Simulation summary

orthorhombic Al1 In1 P2(010) in Pmc21, 20.8 Å film by HSE06@PBE (remark: doubtful: the step to a band edge, which was taken from another method's bands, may not hold here) => ionization potential 5.75 eV
alpha-PbO in P4/nmm, sheet, 5 layers by r2SCAN+rVV10 => ionization potential 4.30 eV
trigonal C2 Si1 Ti1(11-20) in P3m1, 8.0 Å film by WC => ionization potential 4.24 eV
zinc-blende SiGe in F-43m, (110) surface, 15.8 Å film, hydrogen-capped by GGA-PBE => ionization potential 4.45 eV
MgZnTe2 in P3m1, (11-20) surface, 8.8 Å film by GGA-PBE => ionization potential 5.57 eV
rhombohedral Ga1 In1 S2 in R3m, 2D slab, 2 layers by PBE+D2 (remark: doubtful) => ionization potential 5.69 eV
orthorhombic In1 N5 Y4(010) in Immm, 4.8 Å film by optB88-vdW => ionization potential 3.61 eV
antifluorite Mg2Ge in Fm-3m, (111) surface, 7.3 Å film by HSE06+D3(BJ) => ionization potential 3.61 eV
wurtzite ZnS in P63mc, (11-20) surface, 3.8 Å film by HSE06@PBE => ionization potential 7.19 eV [experimental value: ZnS (phase not stated): ionisation energy = 7.5 eV]
rhombohedral Ge3 Sn1(11-20) in R3m, 6.4 Å film, hydrogen-capped by GGA-PBE => ionization potential 4.67 eV
ZrSnS4 in P2/m, sheet, 1 layer by DFT-LDA => ionization potential 6.70 eV
Ga2TeSe in R3m, sheet, 2 layers by HSE06@PBE (remark: doubtful) => ionization potential 5.18 eV
monoclinic Mo1 O6 W1 in Pm, 2D slab, 1 layer by vdW-DF-C09 (remark: doubtful) => ionization potential 8.12 eV
monoclinic Nb1 O4 Y1(001) in P21, 5.3 Å film by GGA-PBE => ionization potential 3.58 eV
O4 Si1 Zr1, slab cut parallel to the (001) plane, about 8 Å thick, with Se for the outermost O by DFT-LDA => ionization potential 4.86 eV
rhombohedral Lu1 Na1 S2(11-20) in R-3m, 3.8 Å film by PBE+D3 => ionization potential 5.56 eV
wurtzite InN in P63mc, (11-20) surface, 5.4 Å film by HSEsol => ionization potential 5.93 eV
Ge2PBr, I substituting for Br in a sheet, 1 in 8 by r2SCAN meta-GGA (remark: doubtful) => ionization potential 5.61 eV
Pb2SSe in P3m1, (11-20) surface, 10.1 Å film by SCAN => ionization potential 4.57 eV
tetragonal O4 Si1 Sn1(110) in I41/amd, 9.3 Å film by HSE06@PBE => ionization potential 9.25 eV
trigonal O1 S1 Zr1 in P3m1, 2D slab, 1 layer by DFT-LDA (remark: doubtful) => ionization potential 5.09 eV
tetragonal Cd5 S2 Se2 Te1(100) in I-4m2, 6.5 Å film by HSEsol => ionization potential 5.88 eV
rhombohedral B2 N1 P1(11-20) in R3m, 10.2 Å film by HSE06 hybrid DFT (remark: doubtful: the step to a band edge, which was taken from another method's bands, may not hold here) => ionization potential 5.19 eV
rhombohedral Al2 As4 In3 P1(11-20) in R3m, 4.2 Å film by GGA-PBE => ionization potential 5.37 eV
chalcopyrite CuGaS2(110), 7.5 Å film by r2SCAN meta-GGA => ionization potential 5.47 eV
tetragonal Ga1 In1 N2(110) in I-42d, 6.8 Å film by HSE06@PBE => ionization potential 6.21 eV
trigonal Al1 Cu2 In1 O4(10-10) in P-3m1, 13.5 Å film by GGA-PBE => ionization potential 4.89 eV
rhombohedral LaGaO3(11-20), 5.5 Å film by PBEsol+D3 => ionization potential 5.92 eV
rhombohedral Cd2 Cl1 P1(11-20) in R3m, 6.5 Å film by r2SCAN+D4 => ionization potential 5.55 eV
rhombohedral Al4 As1 P2 Sb1(11-20) in R3m, 4.0 Å film by HSEsol => ionization potential 6.15 eV
rhombohedral Pb4 Se4 Sn1 Te1(11-20) in R3m, 6.5 Å film by GGA-PBE => ionization potential 4.40 eV
tetragonal As2 In5 P3(100) in I-4m2, 4.3 Å film by GGA-PBE => ionization potential 5.16 eV